First-principles data

- Ir3PtAl4 (space group Pmmm, No. 47): optB86b-vdW near-Fermi-level density of states (DOS, window half-width ≈ 0.2 eV) 0.216 states/eV per atom
- ordered Zn0.5Hg0.5Sn0.5Ge0.5P2 (space group I-4, No. 82): DFT-PBEsol electron effective mass m* 0.05 m₀
- Mg3Ti3In2 (space group Amm2): DFT-r2SCAN (remark: doubtful: it includes the strain energy of another functional's geometry) E_form -0.08 eV/atom
- Fr2Ag3Cl5 (space group C2/m, No. 12), fixed Fr2Na3Cl5 cell: DFT-PBEsol lowest zone-centre optic mode frequency (negative when imaginary) -68.62 cm⁻¹